Computed values

amorphous Si3N4 with 4.3 NH2 and 4.3 NH per nm², reaction [C7H5O2]* + Hf(NMe2)4 → NMe2* + [C7H5O2]Hf(NMe2)3 (Hf(NMe2)4 = tetrakis(dimethylamido)hafnium) at a full inhibitor layer of benzoic acid (bound by PhCOOH + NH2* → C7H5O2* + NH3; 4.3 per nm²), less one molecule per cell,, 1.16 nm² cell by ωB97M-V//r2SCAN+rVV10 (remark: not checked against measurements; from a constrained structure, not a true saddle; its edge-sharing tetrahedra may be unusually reactive; one patch of a glass that a learned potential made; the slab has a lower form) → ETS relative to the separated reactants 3.16 eV, activation energy Ea referenced to the adsorbed state 3.99 eV
hydroxylated monoclinic HfO2(-111), with 2.3 terminal OH and 2.3 bridging OH per nm², reaction O-H* + RuO4 → O-RuO3(OH)*, 1.31 nm² cell by rev-vdW-DF2//r2SCAN+rVV10 (remark: not checked against measurements; other bonds change too; the reference surface relaxed to a lower form; the surface rearranged as it relaxed) → final-state energy with products adsorbed, relative to reactants at infinite separation -0.67 eV
clean TiN (100) facet, reaction MoO2Cl2 → MoO2Cl* + Cl* at a full inhibitor layer of CF3C2H4SH (bound by CF3C2H4SH → C3H4SF3* + ½ H2; 5.6 per nm²), lateral cell area: 1.78 nm² by rev-vdW-DF2//r2SCAN+rVV10 (remark: not checked against measurements; the top may be a constrained point on the way into the layer) → ETS relative to the separated reactants 3.61 eV, ΔE‡ shift of the TS level by the inhibitor (inhibited − uninhibited, best site on each) 6.86 eV
w-CoO(0001) with a bridging OH density of 5.7 × 10¹⁴ cm⁻² (Co native oxide model), H2O adsorbed on a full inhibitor layer of butylphosphonic acid (bound by BuPO3H2 → PC4H10O3* + H*; 2.8 per nm²), lateral cell area: 1.40 nm² by rev-vdW-DF2//r2SCAN+rVV10 (remark: r2SCAN+rVV10 missed its lab check on layers' densities and losses; includes a rearrangement of the surface; this method nearly closes the oxide's gap) → non-dissociative adsorption energy (negative if bound) -0.53 eV
bare tungsten(110), reaction ZrCl4 → ZrCl3* + Cl* at a full inhibitor layer of aniline (bound by aniline → C6H6N* + ½ H2; 2.7 per nm²), A = 1.48 nm², P = 10 Pa by transition-state theory on rev-vdW-DF2//r2SCAN+rVV10 (remark: not checked against measurements; with estimated vibrations) → log10 of the site-normalised forward rate (s⁻¹) at 250 °C, reverse step neglected 4.2
amorphous TiO2 with 4.1 OH per nm², carrying the product of O-H* + RuCp2 → O-Ru(C5H5)* + CpH, H2 adsorbed, 1.46 nm² cell by transition-state theory on optB88-vdW//r2SCAN+rVV10 (remark: not checked against measurements; includes a rearrangement of the surface; one patch of a glass that a learned potential made) → log10(k_des/s⁻¹) for molecular desorption at 150 °C 12.8
bare copper(111), RuO4 adsorbed on a full inhibitor layer of butyl(dimethylamino)dimethylsilane (bound by SiMe2(nBu)(NMe2) → SiC8H20N* + ½ H2; 1.3 per nm²), A = 1.48 nm², P = 10 Pa by transition-state theory on rev-vdW-DF2//r2SCAN+rVV10 (remark: not checked against measurements; with estimated vibrations) → log10 θeq of the intact molecule at 250 °C, neglecting reactions 0.0
Si(110) with one H on each top Si atom versus amorphous SiO2 with 4.1 OH per nm², initial uptake of RuO4 with no inhibitor, P_prec = 10 Pa by transition-state theory on HSE06-D3(BJ)//r2SCAN+rVV10 (no better than guessing on published processes) (remark: r2SCAN+rVV10 missed its lab check on sticking probabilities; first steps on ideal surfaces, not a film's selectivity; one patch of a glass that a learned potential made; the limits are for a further step that takes 1 s or no time; the slab has a lower form; this approach missed its lab check on selectivity; uptake on H-terminated Si(110) may be too low) → lower limit of the log₁₀ uptake-rate ratio, H-terminated Si(110) to SiO2, at 150 °C 12.0, lower limit of the log₁₀ uptake-rate ratio, H-terminated Si(110) to SiO2, at 250 °C 10.0, lower limit of the log₁₀ uptake-rate ratio, H-terminated Si(110) to SiO2, at 350 °C 8.6, upper limit of log10 of the precursor uptake rate on H-terminated Si(110) divided by that on SiO2 at 150 °C 23.7, upper limit of log10 of the precursor uptake rate on H-terminated Si(110) divided by that on SiO2 at 250 °C 21.7, upper limit of log10 of the precursor uptake rate on H-terminated Si(110) divided by that on SiO2 at 350 °C 20.3
bare Pt(111), reaction Hf(OiPr)4 → C12H27HfO4* + H* (by C-H scission; Hf(OiPr)4 = tetraisopropoxohafnium), 1.67 nm² cell by optB88-vdW//r2SCAN+rVV10 (remark: r2SCAN+rVV10 missed its lab check on barriers; its electronic state is in doubt) → activation energy Ea referenced to the adsorbed state 0.41 eV, ETS relative to the separated reactants -2.18 eV
amorphous MoO3 with an OH density of 4.1 nm⁻², as a model of native Mo oxide, reaction O-H* + Ru(tmm)(CO)3 → O-Ru(CO)3(tmm·H)* (Ru(tmm)(CO)3 = tricarbonyl(trimethylenemethane)ruthenium) at a full inhibitor layer of aniline (bound by aniline + OH* → C6H6N* + H2O; 2.7 per nm²), lateral cell area: 1.46 nm² by optB88-vdW//r2SCAN+rVV10 (remark: not checked against measurements; a surface atom is drawn up, over an unknown barrier; from a constrained structure, not a true saddle; one patch of a glass that a learned potential made) → ETS relative to the separated reactants 0.36 eV, activation energy Ea referenced to the adsorbed state 1.39 eV, ΔE‡ shift of the TS level by the inhibitor (inhibited − uninhibited, best site on each) 0.36 eV
SiO2(101) (α-cristobalite, NH2 coverage 4.9 nm⁻²), Mo(CO)6 adsorbed, lateral cell area: 1.63 nm² by transition-state theory on ωB97M-V//r2SCAN+rVV10 (remark: not checked against measurements; the slab has a lower form; the surface is metastable, as it has a lower form) → activation energy for molecular desorption from the Arrhenius equation at 250 °C 0.42 eV, log10(k_des/s⁻¹) for molecular desorption at 150 °C 11.6, log10(k_des/s⁻¹) for molecular desorption at 250 °C 12.6
bare NiAl(110) surface versus an amorphous SiO2 surface with 4.1 OH per nm², initial uptake of tricarbonyl(trimethylenemethane)ruthenium with no inhibitor, P_prec = 10 Pa by transition-state theory on optB88-vdW//r2SCAN+rVV10 (no better than guessing on published processes) (remark: r2SCAN+rVV10 missed its lab check on sticking probabilities; first steps on ideal surfaces, not a film's selectivity; one patch of a glass that a learned potential made; the reference surface relaxed to a lower form; the slab has a lower form; this approach missed its lab check on selectivity; uptake on NiAl(110) may be too high) → orders of magnitude in uptake-rate ratio, NiAl(110) over SiO2, at 150 °C 4.6